{"formula": "Cs2TaOCl5", "sg": "I4mm", "case": "neutral Cs vacancy, 36-atom cell", "xc": "r2SCAN meta-GGA", "average outward displacement of the defect's nearest neighbors [Å]": 0.064, "maximum displacement of a host atom from its unrelaxed position [Å]": 0.256}
{"formula": "Al3Au2IrZrHf2(010) surface", "sg": "#38", "case": "17.5 Å thick layer", "xc": "r2SCAN meta-GGA", "mean NN distance [Å]": 2.624, "film thickness (nucleus to nucleus) [Å]": 16.01, "shortest nearest-neighbor distance [Å]": 2.521}
{"formula": "Ni2W(110) surface", "sg": "#71", "case": "8.5 Å thick layer", "xc": "HISS", "calculated Eg [eV]": 0.00}
{"formula": "Ca2Zn3GaGe4", "sg": "C222", "xc": "SG4", "near-Fermi-level density of states (DOS, window half-width ≈ 0.4 eV) [states/eV per atom]": 0.238}
{"formula": "Mg2SrO3(010) surface", "sg": "#71", "case": "8.3 Å thick layer", "xc": "PBEsol+D3", "remark": "doubtful: it includes the strain energy of another functional's geometry", "surface formation energy [J/m^2]": 1.40}
{"formula": "TlAuTi", "sg": "#216", "xc": "HISS", "longitudinal acoustic velocity (polycrystalline average) [km s⁻¹]": 3.807, "polycrystalline transverse sound velocity [km s⁻¹]": 1.783, "elastic Debye temperature θD [K]": 216.7}
{"formula": "In4Ni2Mg", "sg": "#166", "xc": "r2SCAN meta-GGA", "near-Fermi-level density of states (DOS, window half-width ≈ 0.4 eV) [states/eV per atom]": 0.464}
{"formula": "TiGe2O6", "sg": "#21", "xc": "DFT-LDA", "formation energy per atom [eV atom⁻¹]": -2.28}